Calculated properties

HSE06 run on C12H10CuIN4 (space group No. 2) finished: calculated Eg^dir = 3.35 eV, bandgap calculated with spin–orbit coupling (SOC) = 3.30 eV, calculated minimum direct band gap with spin-orbit coupling = 3.32 eV
HSE06 run on Pd2SBr2 (space group I41/amd) finished: calculated Eg^dir = 2.31 eV, bandgap calculated with spin–orbit coupling (SOC) = 1.96 eV